1. GeSi2O6 (space group C2, monoclinic), -2% uniaxial strain parallel to [001]: PBE E_strain 1.500 meV atom⁻¹, uniaxial stress (+ tensile, − compressive) -1.739 GPa
2. ordered Ga0.5Al0.5N (space group Pmn21, orthorhombic), -2.4% uniaxial strain parallel to [100]: WC effective mass of electrons 0.25 m₀
3. TiVI6 (space group P-31m), +1% uniaxial strain along [0001]: LDA magnetic moment 0.3 μB per atom
4. CoNi2Cu2 (space group R3m): PBE near-Fermi-level density of states (DOS, window half-width ≈ 0.2 eV) 0.978 states/eV per atom, spin polarization P close to the Fermi level -61.72 %, largest on-site spin moment 1.655 μ_B
5. ordered NbAs0.5P0.5 (space group Imm2, orthorhombic), (001) biaxial strain, ε = +0.5%: PBE E_strain 0.787 meV atom⁻¹, mean in-plane stress σ∥ (positive = tensile) 1.649 GPa
6. Ta4B3 (space group R3m): PET-OMAD-S (machine-learned potential) B0 220 GPa
7. AuSbSe2 (space group P4mm): PBE+D3(BJ) formation energy per atom 0.0 eV per atom
8. AgCu2Au (space group P3m1), +2.4% biaxial strain in the (10-10) plane: PW91 near-Fermi-level density of states (DOS, window half-width ≈ 0.2 eV) 0.298 states/eV per atom, average Fermi velocity 11.18 10⁵ m/s